Computed values

Crystal  Space group  System  Method  Computed energy band gap [eV]  experiment
Sn$_2$Zn$_3$Pt$_3$  Pmm2  -2.4% strain along [100], no Poisson relaxation  GGA-PBEsol  0.00  -
wurtzite SiGe  P6$_3$mc  -  HSE06@PBE  0.97  Si0.5Ge0.5 (alloy, amorphous): optical gap = 1.43 eV (film, hydrogenated a-Si,Ge:H, about 50 at.% Ge, magnetron sputtered, Tauc plot)
rhombohedral AlBiO$_3$  -  P = 10 GPa  HSE  3.87  -
PtNiGe2  P21/m  -  SCAN  0.00  -